Calculated properties

At the r2SCAN+D3(BJ) level, Bi₂Sr₃Se₆ in R-3m, no. 166 (uniaxial strain ε = +2.4% along [1-100]) shows a lattice parameter along the a axis of 4.369 Å, a unit-cell parameter c of 60.83 Å, a calculated density of 5.806 g/cm3, an average distance from each atom to its closest neighbor of 3.012 Å, a shortest Se–neighbor distance in the first coordination shell of 2.879 Å and a largest Se–ligand distance in the first coordination shell of 3.151 Å.

At the r2SCAN+rVV10 level, SnZnS in Cmcm, no. 63 (under 1 GPa) shows a lattice parameter along the a axis of 3.916 Å, a unit-cell edge length b of 11.64 Å, a unit-cell parameter c of 5.565 Å, a calculated density of 5.659 g/cm3, an average distance from each atom to its closest neighbor of 2.709 Å and a mean bond length between the Zn site and its 2 nearest neighbours of 2.782 Å.

According to DFT-r2SCAN, Al₅Co₄Ru in Cmmm, no. 65 (-1.6% (001) biaxial strain) has a lattice parameter along the a axis of 3.966 Å, a unit-cell edge length b of 19.82 Å, a unit-cell parameter c of 2.917 Å, a calculated density of 6.832 g/cm3, an average distance from each atom to its closest neighbor of 2.430 Å and a shortest Ru–neighbor distance in the first coordination shell of 2.461 Å.

According to r2SCAN+D3(BJ), VClBr3 in Pmn21 (at 1.5 GPa) has a lattice parameter along the a axis of 7.385 Å, a unit-cell edge length b of 6.336 Å, a unit-cell parameter c of 6.099 Å, a calculated density of 3.795 g/cm3, an average distance from each atom to its closest neighbor of 2.217 Å and a shortest Cl–neighbor distance in the first coordination shell of 2.134 Å.

According to DFT-HSE06, Hg₂Mg₂Se₃S in Pm, no. 6 has a lattice parameter along the a axis of 5.992 Å, a unit-cell edge length b of 4.257 Å, a unit-cell parameter c of 8.442 Å, a calculated density of 5.542 g/cm3, an average distance from each atom to its closest neighbor of 2.541 Å and a lattice parameter β (conventional cell) of 90.10 degrees.

According to DFT-r2SCAN, AuSrP in P6₃/mmc, no. 194 has a lattice parameter along the a axis of 4.344 Å, a unit-cell parameter c of 8.504 Å, a calculated density of 7.542 g/cm3 and an average distance from each atom to its closest neighbor of 2.768 Å.

At the DFT-r2SCAN level, Ta3HfO8 in I4/mmm shows a lattice parameter along the a axis of 4.998 Å, a unit-cell parameter c of 9.953 Å, a calculated density of 11.34 g/cm3 and an average distance from each atom to its closest neighbor of 2.152 Å.

At the DFT-HSE06 level, K2NaLaF6 in I4/m (-1.5% biaxial strain in the (001) plane) shows a lattice parameter along the a axis of 6.205 Å, a unit-cell parameter c of 9.244 Å, a calculated density of 3.305 g/cm3, an average distance from each atom to its closest neighbor of 2.390 Å, a shortest K–neighbor distance in the first coordination shell of 2.765 Å and a largest K–ligand distance in the first coordination shell of 2.765 Å.